iron monosilicide [P6/mmm, No. 191]
functional: r²SCAN
volume: 12.9 Å³/atom

Al<sub>2</sub>ClF<sub>5</sub> [Cmcm, No. 63]
functional: r2SCAN+rVV10
volume: 15.8 Å³/atom

Cu<sub>3</sub>Te<sub>4</sub>Cl<sub>3</sub> [C222<sub>1</sub>, No. 20]
functional: r2SCAN+rVV10
volume: 27.3 Å³/atom

CrWO<sub>3</sub>(OH)<sub>3</sub> [R3, No. 146]
functional: r²SCAN
volume: 9.6 Å³/atom